HISS predicts that Fe3B (Pnma) (+2% biaxial strain in the (010) plane, other dimensions held) has a magnetic moment per atom of 1.96 μB/atom.
hybrid DFT (HSE06) gives CrTaNbN$_3$ (P3m1) a magnetic moment per atom of 0.33 μB/atom.
r²SCAN+rVV10 predicts that WCo$_4$ (I4/m) has a magnetic moment per atom of 1.06 μB/atom.
hybrid DFT (HSE06) predicts that Fe7Ni (Pmmm) (-2.25% biaxial strain in the (001) plane) has a magnetic moment per atom of 2.65 μB/atom.
DFT (PBEsol) gives ScTi2NiO6 (R3) a magnetic moment per atom of 0.10 μB/atom.
DFT (PBEsol) gives plutonium trihydride (P6$_3$/mmc) a magnetic moment per atom of 1.24 μB/atom.
DFT (r2SCAN) predicts that MnNiZn6 (I4/mmm) (at 6 GPa) has a magnetic moment per atom of 0.00 μB/atom.
DFT (PBEsol) predicts that Ti$_3$CrTe$_6$ (R-3) has a magnetic moment per atom of 0.28 μB/atom.
DFT (r2SCAN) predicts that BaGd$_2$Se$_3$ (C2/m) has a magnetic moment per atom of 0.00 μB/atom.
PBEsol+SOC predicts that Ca$_2$RhZnO$_6$ (C2/m) has a magnetic moment per atom of 0.26 μB/atom.
HSEsol predicts that MnPdSb$_4$ (P2/m) (↑↑↓↓ spin order) has a magnetic moment per atom of 0.00 μB/atom.
optB88-vdW predicts that WFe$_2$Ni$_5$ (I4/mmm) has a magnetic moment per atom of 0.68 μB/atom.
SCAN+rVV10 gives Fe$_{14}$CoNi (I4/mmm) a magnetic moment per atom of 2.43 μB/atom.
DFT (PBEsol) predicts that Hf$_3$TiFe$_8$ (R3m) (ε$_{biax}$ = +1.5% in the (10-10) plane) (remark: doubtful) has a magnetic moment per atom of 1.00 μB/atom.
hybrid DFT (HSE06) gives Ni8CuAg (P4/m) (on the lattice of Pt8CuAg) a magnetic moment per atom of 0.79 μB/atom.
PBEsol+SOC predicts that Sc$_3$CoIn$_2$ (P4/mmm) (15 GPa) has a magnetic moment per atom of 0.00 μB/atom.